Simulation summary

ordered In0.25Ga0.75P0.5As0.5 (space group No. 6) by GGA-PBEsol -> compression modulus 72 GPa
Pb3Cd2SeTe4 (space group R-3m) by MACE-MPA-0 (machine-learned potential) -> compression modulus 42 GPa
Sn3Si3Ge10 (space group Imm2) by PET-OMat-S (machine-learned potential) -> compression modulus 54 GPa
PtPd3Si4 (space group No. 36) by PET-OMat-S (machine-learned potential) -> compression modulus 151 GPa
Na3Ag2F5 (space group No. 71) by GGA-PBE -> compression modulus 49 GPa
Hg3Zn3Se5Te (space group No. 156) by GGA-PBEsol -> compression modulus 53 GPa
HfWO4 (space group No. 2) by PET-OMAD-S (machine-learned potential) -> compression modulus 241 GPa
zinc-blende SiGe (space group F-43m) by GGA-PBE -> compression modulus 75 GPa
ScSbSe2Te (space group No. 160) by PBE+D3(BJ) -> compression modulus 41 GPa
ordered K0.5Na0.5Pd2O3 (space group No. 160) by MACE-MPA-0 (machine-learned potential) -> compression modulus 46 GPa
CoCuFe4O8 (space group No. 216) by MACE-MPA-0 (machine-learned potential) -> compression modulus 161 GPa
CoPdNi (space group No. 156) by EAM (force field) -> compression modulus 160 GPa